{"compound": "K3TiOF5", "space_group": "Cm", "method": "r²SCAN with spin–orbit coupling", "SOC-induced valence-band spin splitting [meV]": 8, "spin-orbit-induced spin splitting in the conduction band [meV]": 0.00}
{"compound": "PbClF", "space_group": "Pnma", "method": "r²SCAN with spin–orbit coupling", "SOC-induced valence-band spin splitting [meV]": 0.00, "VB spin-splitting coefficient α [eV Å]": 0.00, "spin-orbit-induced spin splitting in the conduction band [meV]": 0.00, "conduction-band spin-splitting coefficient α [eV Å]": 0.00}
{"compound": "Ag2SiO3", "space_group": "P212121", "method": "r²SCAN with spin–orbit coupling", "SOC-induced valence-band spin splitting [meV]": 3, "spin-orbit-induced spin splitting in the conduction band [meV]": 0.00}
{"compound": "CaAg2O4", "space_group": "Pbcm", "method": "r²SCAN with spin–orbit coupling", "SOC-induced valence-band spin splitting [meV]": 0.00, "VB spin-splitting coefficient α [eV Å]": 0.00, "spin-orbit-induced spin splitting in the conduction band [meV]": 0.00, "conduction-band spin-splitting coefficient α [eV Å]": 0.00}